We ran r2SCAN on LaCu₂Ga (P6₃/mmc, No. 194) and found that its interband ε2 (0.5 eV) is 69, its interband ε2 (0.75 eV) is 34, its interband ε2 (1 eV) is 25, its interband ε2 (1.25 eV) is 23, its interband ε2 (1.5 eV) is 23 and its interband ε2 (2 eV) is 15.

We ran r2SCAN on Au₇Ge (Fm3̄m, No. 225) and found that its interband ε2 (3 eV) is 9.6 and its interband ε2 (5 eV) is 5.1.

We ran r2SCAN on Rh₂CuAl₄ (P4/mmm, No. 123) and found that its interband ε2 (3 eV) is 8.6 and its interband ε2 (5 eV) is 6.6.

When MgPdAl₂ (Cmcm, No. 63) is calculated with r2SCAN, the interband ε2 (3 eV) is 15 and the interband ε2 (5 eV) is 4.4.

When TaCrB4 (P6/mmm) is calculated with r2SCAN, the interband ε2 (3 eV) is 15 and the interband ε2 (5 eV) is 8.6.

We ran r2SCAN on ordered Ta₀.₅Nb₂.₅Pt (P4̄m2, No. 115) and found that its interband ε2 (0.5 eV) is 112, its interband ε2 (0.75 eV) is 87, its interband ε2 (1 eV) is 60, its interband ε2 (1.25 eV) is 49, its interband ε2 (1.5 eV) is 47 and its interband ε2 (2 eV) is 34.

We ran r2SCAN on ZrV₂B₆ (P6/mmm, No. 191) and found that its interband ε2 (3 eV) is 13 and its interband ε2 (5 eV) is 10.

When SrYMg4 (F-43m) is calculated with r2SCAN, the interband ε2 (3 eV) is 11 and the interband ε2 (5 eV) is 2.6.